r2SCAN+rVV10 predicts that one H2O molecule in amorphous carbon-doped silicon oxide (SiCOH) with a methyl/Si molar ratio of one third (represented by Si30C10O55H30) (at one supercell's bottleneck, with a closest H–O contact of 1.91 Å and its centre 1.86 Å from the nearest atom of the empty host) (remark: not checked against measurements; the glass is a bond-switching model) has a barrier to permeation (highest point of the easiest path through the glass, relative to the free gas) of -0.21 eV, a barrier to diffusion (highest point of the easiest path through the glass, relative to the lowest site) of 0.35 eV and a zero-point correction to the barrier to permeation of 0.07 eV.
r²SCAN predicts that a freestanding NW (wire axis ∥ [110], D = 0.59 nm) of RhSi in P213, No. 198 (14 atoms/cell, cell formula Rh7Si7) (remark: this method missed its lab check on elements' work functions) has a work function of 4.53 eV.